{"compound": "rock-salt MgO with 4 Be for Mg in 16 formula units", "system": "one quasi-random cell, (001) film clamped to the lattice of TiN, space group P1, pseudocubic axes a ≤ b", "method": "r²SCAN+rVV10", "remark": "this method missed its lab check; the film keeps a shear from its dopants' order; r2SCAN+rVV10 missed a lab check of how strain shifts anatase's soft mode", "soft-mode share of the ionic permittivity along b": 0.11, "soft-mode share of the ionic permittivity along c": 0.07}